Simulation summary

1. ordered SnSe0.5S1.5 [Pmn21, orthorhombic]: r2SCAN+rVV10 V/N 24.0 Å3/atom
2. CaTe2 [Pa-3, cubic]: r2SCAN+rVV10 with HSE06 band edges p-type pinning level above the valence band edge 0.60 eV
3. dolomite-type barium titanium borate [R-3, rhombohedral], B vacancy (V_B): HSE06 (remark: The perfect crystal gains by a distortion that a defect or a carrier set off in another calculation, so it is probably unstable at 0 K, and these numbers are for the undistorted form) (+2/+1) thermodynamic transition level above the valence band edge 1.19 eV, (+2/+1) thermodynamic transition level below the conduction band edge 3.04 eV, (+1/0) thermodynamic transition level above the valence band edge 1.99 eV, (+1/0) thermodynamic transition level below the conduction band edge 2.24 eV
4. monoclinic zinc metasilicate pyroxene, Cl dopant on an O site (Cl_O), Wyckoff position 8f (0.12, 0.26, 0.13): r2SCAN with HSE06 band edges unpaired electron count at charge +1 0.00, unpaired electron count at charge 0 1, unpaired electron count at charge -1 0.00